compound & space group & case & method & remark & result \\
\hline
hexagonal WMoS2Te2 & P-6m2 & +1% strain along the [0001] axis, no transverse cell relaxation & PET-OMAD-S+D3(BJ) (machine-learned potential) & - & lowest optical phonon at the zone centre (negative if imaginary) 33.77 cm⁻¹ \\
rhombohedral ScGaZnO4 & R3m & -4.5% [11-20] uniaxial strain & DFT (PBE) & - & volume 11.5 Å³/atom \\
tetragonal ZrNbO4 & P-4m2 & - & DFT (r2SCAN) & - & density 6.285 g/cm³; mean distance to the nearest neighbour 2.053 Å; lattice constant a 3.575 Å; lattice constant c 5.129 Å; mean distance from the Nb site to its 4 nearest neighbours 2.038 Å \\
orthorhombic WTaAg2 & Imm2 & under 3 GPa & DFT (r2SCAN) & - & density of states within about 0.2 eV of the Fermi level 0.895 states/eV per atom; mean Fermi velocity 2.833 10⁵ m/s \\
HfTiN2 & Pmmn & +1.5% biaxial strain in the (001) plane & PET-OMat-S (machine-learned potential) & - & volume 11.0 Å³/atom \\
tetragonal Nd2ZnTiO6 & P4/mmm & - & DFT (PBEsol) & - & net magnetic moment 0.63 μB/atom \\
tetragonal CaSrHf2O6 & P4/mmm & - & DFT (PBEsol) & - & volume 13.6 Å³/atom \\
In2Ga2N3Sb & Pm & - & DFT (PBE) & - & density of states within about 0.2 eV of the Fermi level 0.127 states/eV per atom \\
orthorhombic CuAl5 & Amm2 & - & DFT (PBEsol) & - & density of states within about 0.2 eV of the Fermi level 0.402 states/eV per atom \\
zinc-blende SiGe & - & - & PET-OMAD-S (machine-learned potential) & - & transverse speed of sound in a polycrystal 3.432 km/s; elastic Debye temperature 409.8 K \\
hexagonal NbMoN2Br2 & P-6m2 & - & PBE+D3(BJ) & - & density of states within about 0.2 eV of the Fermi level 0.524 states/eV per atom \\
monoclinic YSc4In2N7 & Cm & +1.2% [010] uniaxial strain & DFT (PBEsol) & - & theoretical smallest direct gap 0.841 eV \\
rhombohedral CdZnTe2 & R-3m & - & DFT-LDA & - & volume 24.4 Å³/atom \\
trigonal ScBP2 & P3m1 & - & PBE+D3(BJ) & - & density of states within about 0.4 eV of the Fermi level 0.416 states/eV per atom \\
trigonal Ti2CN & P3m1 & +2.4% [0001] uniaxial strain & SCAN & - & density of states within about 0.4 eV of the Fermi level 0.306 states/eV per atom \\
monoclinic Al3P2As & Cm & - & MACE-MPA-0 (machine-learned potential) & without LO-TO splitting & highest zone-center phonon frequency 419 cm-1 \\
ZrPtS2Se2 & - & sheet, +3% uniaxial strain along a shortest lattice vector & HSE06@PBE & doubtful & electron affinity 5.07 eV \\
WMoSe4 & P-6m2 & +1.2% biaxial strain in the (0001) plane & GFN1-xTB (tight binding) & - & energy relative to the unstrained cell 3.084 meV/atom; mean in-plane stress, positive in tension 2.052 GPa \\
chalcopyrite lithium indium selenide & - & - & PBE+D3(BJ) & - & mean electron effective mass 0.21 m_e \\
laurite (ruthenium disulfide) & - & under 9 GPa & DFT (PBEsol) & - & hole mass (harmonic mean over directions) 0.863 m_e \\
monoclinic Sr2MnAlF9 & P2_1 & - & DFT (r2SCAN) & - & net magnetic moment 0.39 μB/atom \\
rhombohedral CoCu3 & R-3m & under biaxial strain of -4.5% in the (11-20) plane & vdW-DF2 & - & theoretical band gap 0.00 eV \\
cubic Mn6Co16Ge7 & Fm-3m & - & DFT (PBE) & - & net magnetic moment 1.21 μB/atom \\
GaAl2P3 & I-4m2 & +2% biaxial strain in the (100) plane, other dimensions held & rSCAN & doubtful & mean electron effective mass 0.35 m_e \\